{"formula": "Al2NiSe4", "sg": "C2/m", "xc": "r²SCAN", "remark": "not the ground state; doubtful", "mean Al-site bond distance (CN = 7) [angstrom]": 2.634}